vacancy-ordered double perovskite Cs₂SnCl₆ (Fm3̄m, #225), Cr_Sn, 1 in 4 by DFT-PBE => M_tot per cell 2 μ_B, maximum atom-resolved spin moment 1.928 μ_B
willemite-II Si₃N₄, S_N, 1 in 16 by PBEsol+D3(BJ) (remark: doubtful) => M_tot per cell 0.145 μ_B, maximum atom-resolved spin moment 0.013 μ_B
SnSSe (P6₃mc, #186), As_Se, under +0.75% of biaxial strain in the (0001) plane (on the ordered crystal's own axes), 1 in 8 by PBE+D3(BJ) (remark: doubtful: the moment doesn't fit the electron count, so bands are partly filled on this k-mesh) => M_tot per cell 0.778 μ_B, maximum atom-resolved spin moment 0.173 μ_B
ZrSnS4 (P3m1), Ga substituting for Sn, 1 in 4 by DFT (LDA) (remark: doubtful) => M_tot per cell 0.348 μ_B, maximum atom-resolved spin moment 0.032 μ_B
Ga₃AlP₄ (gallium aluminum phosphide) (Pmm2, #25), neutral Gaᵢ, 32-atom cell by DFT-PBEsol (remark: doubtful) => M_tot per cell 0.154 μ_B, maximum atom-resolved spin moment 0.004 μ_B
rocksalt BaO (Fm3̄m, #225), F_O, 1 in 16 by DFT-r2SCAN (remark: doubtful: the moment doesn't fit the electron count, so bands are partly filled on this k-mesh) => M_tot per cell 0.759 μ_B, maximum atom-resolved spin moment 0.009 μ_B
zuktamrurite (FeP₂), neutral Vac_P, 24-atom cell by mBJ => M_tot per cell 2.987 μ_B, maximum atom-resolved spin moment 1.551 μ_B
Na₉Sb₂P (C2/m, #12), Ge_Sb, 1 in 4 by DFT-PBE (remark: doubtful: the moment doesn't fit the electron count, so bands are partly filled on this k-mesh) => M_tot per cell 0.782 μ_B, maximum atom-resolved spin moment 0.520 μ_B